AgAsBa2 (space group R3m), using the Ba2AgP cell parameters
functional: HSE06
calculated smallest direct gap: 1.262 eV

Al2GaP3 (space group P3m1), ε_[0001] = -1.6%, uniaxial
functional: DD-r2SCANH
calculated smallest direct gap: 2.964 eV